Within ωB97X-D3(BJ), the reactant complex of the gas-phase protolysis Ti(N(CH3)2)3Cp + CH3OH → Ti(N(CH3)2)2(CH3O)Cp + HN(CH3)2 (multiplicity = 1) is found to have a distance between the Ti and N atoms whose bond is broken in the reaction of 1.97 Å, a MBO(Ti–N) for the bond broken during the reaction of 0.81, a distance between the H and O atoms whose bond is broken in the reaction of 0.98 Å, a MBO(H–O) for the bond broken during the reaction of 0.91, a distance between the Ti and O atoms that become bonded in the reaction of 3.78 Å and a MBO(Ti–O) for the bond formed during the reaction of 0.05. Within ωB97X-D3(BJ), the gas-phase reaction Ti(N(CH3)2)4 + cyclo[NHSiH2NHSiH2] → Ti(NHSiH2NHSiH2N(CH3)2)(N(CH3)2)3 (second reactant: a molecular model of a silazane ring of two Si; surface modeled: silicon nitride) is found to have an internuclear separation of the reacting Ti–N bond in the first reactant of 1.90 Å, a Mayer bond index for the Ti-N bond that reacts in the first reactant of 0.96 and a Hirshfeld partial charge on the Ti atom of the first reactant of 0.51 e. Within ωB97X-D3(BJ), an intermediate of the gas-phase reaction Ti(N(CH3)2)4 + Si(NH2)4 → Ti(N(CH3)2)3(NH2) + Si(NH2)3(N(CH3)2) (singlet, with both the old and the new bonds; second reactant: a molecular model of an amino group; surface modeled: silicon nitride) is found to have a distance between the Ti and N atoms whose bond is broken in the reaction of 2.23 Å, a MBO(Ti–N) for the bond broken during the reaction of 0.39, a distance between the Si and N atoms whose bond is broken in the reaction of 1.79 Å, a MBO(Si–N) for the bond broken during the reaction of 0.98, a distance between the Ti and N atoms that become bonded in the reaction of 2.32 Å and a MBO(Ti–N) for the bond formed during the reaction of 0.38. Within ωB97X-D3(BJ), the gas-phase reaction Ti(N(CH3)2)4 + Si(NH2)4 → Ti(N(CH3)2)3(NH2) + Si(NH2)3(N(CH3)2) (second reactant: a molecular model of an amino group; surface modeled: silicon nitride) is found to have a length of the new titanium–nitrogen bond in the first reaction product of 1.93 Å, a Mayer bond order of the first product's new titanium–nitrogen bond of 1.04, a Hirshfeld atomic charge of titanium in product 1 of 0.51 e, a length of the newly formed Si–N bond in the second product of 1.72 Å, a Mayer bond order of the new Si-N bond in the second product of 1.11 and a net charge on Si in the second product from Hirshfeld population analysis of 0.47 e. Within ωB97X-D3(BJ), an intermediate of the gas-phase ligand exchange Ti(N(CH3)2)4 + SiH2I2 → Ti(N(CH3)2)3I + SiH2IN(CH3)2 (singlet, with both the old and the new bonds) is found to have a distance between the Ti and N atoms whose bond is broken in the reaction of 2.14 Å, a MBO(Ti–N) for the bond broken during the reaction of 0.49, a distance between the Si and I atoms whose bond is broken in the reaction of 2.50 Å, a MBO(Si–I) for the bond broken during the reaction of 0.91, a distance between the Ti and I atoms that become bonded in the reaction of 3.01 Å and a MBO(Ti–I) for the bond formed during the reaction of 0.40.